DFT results

## Q³ α-cristobalite SiO2(101) surface (4.9 SiOH nm⁻²), band of the bend of CH bonded to two C and Ru (mixed with the C-C stretch of CH bonded to two C and Ru; the 3rd highest in wavenumber of 5 such; 2 modes per cell) at the reacting site after the step O-H* + Ru(EtCp)(dmpd) → O-Ru(EtCp)* + Hdmpd (dmpd = 2,4-dimethylpentadienyl), A_cell = 1.6 nm²
r²SCAN+rVV10 results
remark: the product may have lower forms
band composition (share of the assigned motion): 42 %